Computed values

Q: What does DFT (r2SCAN) give for MnRuIr6 (space group P-6m2)?
A: The g(E_F) is 0.84 per eV per atom.

Task: estimate the r2SCAN+rVV10 result for Ga4BiSb2Te (space group I-42m).
Answer: g(E_F) 0.34 per eV per atom

Q: What does DFT (r2SCAN) give for TiAl3-type HfGa3?
A: The g(E_F) is 0.24 per eV per atom.

Q: What does DFT (r2SCAN) give for CoNi14Al (space group Amm2)?
A: The g(E_F) is 1.09 per eV per atom.